DFT results

1. LiYPo2 (R-3m, no. 166): PET-MAD-S 1.6 (machine-learned potential) lowest zone-centre optic mode frequency (negative when imaginary) 67.46 1/cm
2. Ga2Al3PAs4 (Imm2), (010) surface, 8.0 Å film: PET-MAD-S 1.6 (machine-learned potential) surface energy 0.81 J m-2
3. Y3GaO (Pm-3m, no. 221), neutral V_Y, 40-atom cell: r2SCAN average nearest-neighbor outward relaxation at the defect site -0.006 Å, largest host-atom relaxation distance 0.157 Å
4. hexagonal Sb2Te (P-3m1, no. 164), Sn_Sb (site 1 of 3), 1 in 24: SOGGA (remark: doubtful: it includes the strain energy of another functional's geometry) substitution energy 0.03 eV
5. BaPtSn3 (I4mm, no. 107), Ga_Sn (8-fold site), 1 in 15: HSE06 near-Fermi-level density of states (DOS, window half-width ≈ 0.4 eV) 0.298 states/eV per atom
6. Sr2SnO2S2 (C2/m): PBEsol calculated widest band gap in the vicinity of the Fermi level 2.316 eV, calculated HOMO-LUMO gap 2.316 eV
7. WCo5 (P-62m, no. 189), (10-10)-oriented surface, 11.3 Å film: HSE06 (remark: doubtful: it includes the strain energy of another functional's geometry) surface energy 1.60 J m-2
8. Ag4Al3 (Immm), (100) surface, 7.6 Å film: HSE06 (remark: doubtful: it includes the strain energy of another functional's geometry) surface energy 0.96 J m-2